DFT results

formula	space group	system	experimental value	theory	remark	calculated smallest direct gap [eV]
GeO2	I41/amd	-	GeO2 (rutile, P42/mnm): band gap 4.68 eV	DD-PBE0	-	5.825
rhombohedral Ga₂In₃P₂Sb₃	R3m, no. 160	uniaxially strained by +1% along [0001]	-	B3PW91	doubtful: the run may have ended in a false, metastable or unconverged electronic or spin state	0.472
cubic AsBa₂LuO₆	Fm3̄m, no. 225	-	-	HSE06	-	4.954
Mg2ZnCdSe4	Cm	+3% biaxial strain in the (010) plane	-	HISS	-	2.653
trigonal GeS₂Se₆Sn₃	P3m1, no. 156	+1.6% (0001) biaxial strain, out-of-plane dimension fixed	-	r2SCANh	-	1.178
tetragonal Mg₃O₅Zn₂	I4/mmm, no. 139	at a pressure of 12 GPa	-	HSE06	-	5.418
tetragonal AgLi₂O₄P	I4̄2m, no. 121	-	-	LDA	-	3.063
tetragonal CdMg₄SSe₄	I4̄m2, no. 119	-	-	evGW@r2SCAN	-	3.922
monoclinic Ag₂CO₃	-	at a pressure of 10 GPa	-	CAM-B3LYP	-	6.118
monoclinic As₂B₂Ga₂PSb	P2, no. 3	-	-	r2SCAN	doubtful: the gap is so narrow that the bands may be crossed or inverted	0.165
InAlB2P4	Pmm2	at 5 GPa	-	r2SCANh	-	1.106
tetragonal O₆SrTa₂	P4/mmm, no. 123	-	O6SrTa2 (orthorhombic, Pnma): band gap 4.4 eV	HSE06	-	4.159